First-principles data

crystal, symmetry, system, method, remark, result
GaN, -, "Ca_{Ga}-Mn_{Ga}, charge +1, spin 1, about Cs symmetry, nucleus: N with 1 Mn at 1.82 Å and 3 Ga at 2.02 to 2.03 Å, 1.82 Å from the atom with the most spin, mean of 2 alike", DD-PBE0 on HSE06 geometries, -, ¹⁴N isotropic hyperfine coupling constant -2.54 MHz; axial part b of the ¹⁴N hyperfine interaction (A∥ = a_iso + 2b) -1.97 MHz; ¹⁴N quadrupole coupling constant e²qQ/h 1.11 MHz; spin-up minus spin-down electron count in the atom's Voronoi cell -0.033 electrons
surface formed when 3.1 Br atoms per nm² are added to clean Ge(100) with p(2×2) dimer buckling, -, "recoil ejection of Br from the surface, momentum imparted along the outward normal to the topmost atom, Br, held to the surface by 1 Br-Ge bond, 1.28 nm² surface cell at 0 K", r2SCAN molecular dynamics, "this method missed its lab check on differences between elements' cohesive energies; from the kinematics of one elastic head-on hit from behind, so not a sputtering threshold", E_min for He ions to deliver the threshold recoil 20.8 eV; E_min for Ne ions to deliver the threshold recoil 5.87 eV; E_min for Ar ions to deliver the threshold recoil 4.25 eV; E_min for Kr ions to deliver the threshold recoil 3.78 eV; E_min for Xe ions to deliver the threshold recoil 4.02 eV; threshold incident electron energy Eth for knock-on ejection 123 keV
gaseous BH2(NiPr2), -, name: (diisopropylamino)borane, ωB97M-V//ωB97X-D3(BJ), -, VIE 9.13 eV
"rearranged form of amorphous HfO2 with F, then modified (O replaced by 2 F: 3.3 per nm²)", -, "recoil ejection of HfF from the surface, center-of-mass impulse on HfF along the outward normal, with its Hf atom 1.82 Å below the highest atom and 6 Hf-F bonds to the substrate, cell area 1.19 nm², T = 0 K", r2SCAN molecular dynamics, "not checked against measurements; it probably comes clear as an ion, and the cost of making it neutral is counted; may be off, as the trajectory didn't conserve energy well; a learned potential made the glass", "outward translational energy of desorbed HfF5 (estimated, 15.9 eV recoil) 0.06 eV"
ZrHfO4, Pc, "Al_{Zr}-W_{Hf}, polar orthorhombic phase, Hf and Zr in alternate (001) planes, charge +2, spin 1/2, about C1 symmetry, nucleus: W with 7 O at 1.83 to 2.20 Å, part of the defect, 3.27 Å from the atom with the most spin", DD-PBE0 on HSE06 geometries, transition-metal guests' couplings missed their lab check; the isotropic part lacks core polarization, dipolar hyperfine constant T(¹⁸³W) (A∥ = A_iso + 2T) 0.20 MHz
α-cristobalite SiO2(101) with 4.9 single silanols per nm², -, "band of the symmetric Si-C stretch of CH3 bonded to Si (mixed with the symmetric Si-O stretch of O bonded to two Si; one mode per cell) at the reacting site before the step O-SiMe3* + AlCl3 → O-AlCl2* + SiMe3Cl (earlier: SiMe3(NMe2) binds at O-H and loses NMe2 as HNMe2), 1.6 nm² cell", rev-vdW-DF2, -, average length of the stretching bonds 1.871 angstrom
rutile (TiO2), -, "Tc_{Ti}, charge -2, spin 3/2, about Cs symmetry, nucleus: O with 2 Ti at 1.93 to 1.95 Å and 1 Tc at 2.00 Å, 2.0 Å from the atom with the most spin", PBEsol on HSE06 geometries, this charge is never the stable one, Fermi contact hyperfine coupling a_iso of ¹⁷O 1.09 MHz; uniaxial hyperfine constant b of the oxygen-17 nucleus (A∥ = a + 2b) 1.53 MHz; electric quadrupole interaction constant eQV_zz/h of O-17 -2.10 MHz; spin-up minus spin-down electron count in the atom's Voronoi cell 0.080 electrons
reaction Ni(tmeda)Cl2(g) + HCHO(g) → Ni(s) + tmeda(g) + CO(g) + 2 HCl(g), -, tmeda: tetramethylethylenediamine, ωB97M(2) with measured sublimation enthalpies, the same calculation in ωB97M-V missed its lab check, heat of reaction at 298 K (ΔH) 1.45 eV